Computed values

1. CaScAlSiO$_{6}$ (#5): DFT (r2SCAN) (remark: signs depend on the cell's orientation) piezoelectric charge constant (d$_{14}$) -2.4 pC/N, piezoelectric charge constant (d$_{16}$) 1.5 pC/N, piezoelectric charge constant (d$_{21}$) 0.0 pC/N, piezoelectric charge constant (d$_{22}$) -0.2 pC/N, piezoelectric charge constant (d$_{23}$) 0.7 pC/N, piezoelectric charge constant (d$_{25}$) -1.9 pC/N
2. Ba$_{2}$LaInSe$_{5}$ (#36): r²SCAN+rVV10 and r²SCAN (remark: signs depend on the cell's orientation) piezoelectric charge constant (d$_{15}$) 1.6 pC/N, piezoelectric charge constant (d$_{24}$) 9.6 pC/N, piezoelectric charge constant (d$_{31}$) -0.6 pC/N, piezoelectric charge constant (d$_{32}$) 8.9 pC/N, piezoelectric charge constant (d$_{33}$) -5.9 pC/N